DFT results

* Zr4P3O (No. 65), sheared by +3.6% between the [001] and [010] axes: HSE06 mean density of states in a window of roughly ±0.2 eV centred on E_F 0.435 states/eV per atom